Simulation summary

According to PBEsol, SrLiFeO₃ (strontium lithium iron oxide) (P2/m, #10) has a magnetic moment per atom of 0.5 Bohr magnetons per atom.
According to PBE+U, Li₂HgFeF₇ (lithium mercury iron fluoride) (Imma, #74) has a magnetic moment per atom of 0.0 Bohr magnetons per atom.
According to PBE, TaRuO₄ (tantalum ruthenium oxide) (P2₁/c, #14) has a magnetic moment per atom of 0.1 Bohr magnetons per atom.
At the PBE+D3(BJ) level, ReTiS₃Se (P3m1, #156) (lattice parameters set to WReS₃Se values) shows a magnetic moment per atom of 0.1 Bohr magnetons per atom.
According to PBEsol, Fe₆PtNi intermetallic (P4/mmm, #123) (biaxially strained by -2% in the (001) plane) has a magnetic moment per atom of 2.1 Bohr magnetons per atom.
At the PBEsol level, Mn₂NF (R3̄m, #166) (remark: not the ground state) shows a magnetic moment per atom of 1.5 Bohr magnetons per atom.
According to PBEsol, In₂CdMnCl₆ (indium cadmium manganese chloride) (R3, #146) (lattice parameters set to Ag₂CdMnCl₆ values) has a magnetic moment per atom of 0.5 Bohr magnetons per atom.
According to PBE, MnNbO4 (I-4m2) has a magnetic moment per atom of 0.7 Bohr magnetons per atom.
At the WC level, MoPtSe₄ (molybdenum platinum selenide) (Cmmm, #65) shows a magnetic moment per atom of 0.1 Bohr magnetons per atom.
At the PBE level, ZnMn₂O₄ (zinc manganese oxide) (I4₁/amd, #141) (under uniaxial strain of +1.2% in the [001] direction) (remark: not the ground state) shows a magnetic moment per atom of 1.1 Bohr magnetons per atom.
According to r2SCAN+rVV10, PdCoSi (Amm2) has a magnetic moment per atom of 0.3 Bohr magnetons per atom.
At the PBE level, Zn₃MnSeTe₃ (Amm2, #38) (P = 4 GPa) shows a magnetic moment per atom of 0.6 Bohr magnetons per atom.
According to MS2, MnAl intermetallic (Pm3̄m, #221) has a magnetic moment per atom of 1.0 Bohr magnetons per atom.
According to r²SCAN, Ru2Ni (Fm-3m) (on the lattice of Fe2Ni) has a magnetic moment per atom of 0.0 Bohr magnetons per atom.
According to PBE, Zn₂NiO₃ (zinc nickel oxide) (P3̄m1, #164) (lattice parameters set to Mn₂NiO₃ values) has a magnetic moment per atom of 0.0 Bohr magnetons per atom.
At the PBEsol level, Sr₃ZnIrO₆ (strontium zinc iridium oxide) (R3̄c, #167) shows a magnetic moment per atom of 0.1 Bohr magnetons per atom.
According to HSE06, rutile-type FeF₂ (biaxially strained by +1% in the (001) plane) has a magnetic moment per atom of 0.0 Bohr magnetons per atom. Experiment gives FeF2 (amorphous) a saturation moment per atom of 1.3 μB (film, approximate; saturated at high field, below 21 K, magnetization).
At the vdW-DF-C09 level, Fe₉PtPd₂ intermetallic (P4/mmm, #123) (biaxially strained by +1% in the (001) plane) shows a magnetic moment per atom of 2.1 Bohr magnetons per atom.
According to LDA, CoPt₂Ni intermetallic (Pmmm, #47) has a magnetic moment per atom of 0.8 Bohr magnetons per atom.
According to PBEsol, MnFePtPd intermetallic (Cmmm, #65) (biaxially strained by +2% in the (001) plane) has a magnetic moment per atom of 1.8 Bohr magnetons per atom.
At the r²SCAN level, MnFeCoNi intermetallic (P4mm, #99) shows a magnetic moment per atom of 2.1 Bohr magnetons per atom. In the lab, MnFeCoNi (fcc, Fm-3m) shows a saturation moment per atom of 0.19 μB (as-cast, not at 0 K).
At the PBE level, RhCu intermetallic (Pmma, #51) shows a magnetic moment per atom of 0.4 Bohr magnetons per atom.
At the PBEsol level, TiFeLaSrO₆ (F4̄3m, #216) (under uniaxial strain of +0.75% in the [111] direction) shows a magnetic moment per atom of 0.1 Bohr magnetons per atom.
At the WC level, Ru₇Pt intermetallic (P4/mmm, #123) shows a magnetic moment per atom of 0.0 Bohr magnetons per atom.